Computed values

crystal; space group; system; theory; result; experimental value
Mg2HfZrO6; I4/m; -; SevenNet-0 (machine-learned potential); softest optical mode frequency at q = 0 (negative if unstable) -280.6 1/cm; -
TiTaNbC3; I4mm, tetragonal; -; DFT (PBEsol); "unit-cell parameter a 3.115 Å; lattice parameter c 13.19 Å; D_calc 9.283 g cm⁻³; average nearest-neighbor distance 2.163 Å"; -
ordered Hf0.5Zr0.25Ti0.25N; P2/m, monoclinic; (001) biaxial strain, ε = +1%; DFT (PBE); "unit-cell parameter a 5.469 Å; unit-cell edge length b 3.217 Å; lattice parameter c 5.558 Å; D_calc 9.972 g cm⁻³; average nearest-neighbor distance 2.244 Å; minimum first-shell coordination distance d_min of N 2.230 Å"; -
BiSbSeTe2; -; two-dimensional crystal, under an in-plane biaxial strain of +1.5%; r²SCAN+D3(BJ); effective mass of electrons 0.11 m₀; -
ordered Hg0.5Zn0.5S; R3m, rhombohedral; -; DFT (PBE); "D_calc 5.859 g cm⁻³; average nearest-neighbor distance 2.416 Å; unit-cell parameter a 4.026 Å; lattice parameter c 20.00 Å; average distance from the S site to its 4 nearest neighbors 2.482 Å"; -
K2HgO2; I4/mmm, tetragonal; (110) biaxial strain, ε = -3%; DFT (PBEsol); strain perpendicular to the (110) plane 1.880 %; -
ZnTe; P6422, hexagonal; +2.25% equibiaxial strain in (0001), other strain components zero; DFT (PBEsol); softest optical mode frequency at q = 0 (negative if unstable) 50.53 1/cm; -
PbSi3Ge4; P3m1; -; DFT (PBE); "D_calc 4.952 g cm⁻³; average nearest-neighbor distance 2.462 Å; unit-cell parameter a 4.068 Å; lattice parameter c 13.62 Å; average distance from the Pb site to its 4 nearest neighbors 2.688 Å"; -
KCrAs2O7; C2, monoclinic; -4.5% equibiaxial strain in (001), other strain components zero; DFT (PBEsol); "largest local spin magnetic moment μ_spin 2.736 Bohr magnetons; total energy per atom referenced to zero strain 30.88 meV/atom; mean in-plane normal stress in the tension-positive convention -6.222 GPa"; -
Al2SiO5; C2/c, monoclinic; -; DFT (PBEsol); ΔEf -3.00 eV/atom; Al2SiO5 (phase not stated): formation enthalpy = -2590.3 kJ/mol (298 K)
Re3Co3Pt2; P-6m2, hexagonal; [11-20], [0001] shear strain component = +2.25%; DFT-LDA; net magnetization 0.27 μ_B/atom; -
Ti2AgAl; P4/mmm; on the lattice of Ti2RuAl; DFT (PBEsol); "density of electronic states g(E) within roughly 0.2 eV on either side of the Fermi level 1.172 states/eV per atom; Fermi velocity averaged over the Fermi surface 1.750 10⁵ m/s"; -
Co2SeO4F2; C2/c; -; PBE+U; net magnetization 0.00 μ_B/atom; -
In2GaAlP4; R3m; at 2 GPa; r2SCAN meta-GGA; dilatation ΔV/V -2.428 %; -
Mo3Si5C8; P3m1, trigonal; (0001) biaxial strain, ε = +0.75%; DFT (PBEsol); density of electronic states g(E) within roughly 0.4 eV on either side of the Fermi level 0.414 states/eV per atom; -
HfSiO4; F-43m, cubic; (001) biaxial strain, ε = -1%; SevenNet-l3i5 (machine-learned potential); "total energy per atom referenced to zero strain 1.106 meV/atom; mean in-plane normal stress in the tension-positive convention -0.755 GPa"; -